First-principles data

AlB4N5 (space group Cm, no. 8), pressurized to 8 GPa / rev-vdW-DF2 / volume 8.2 A^3/atom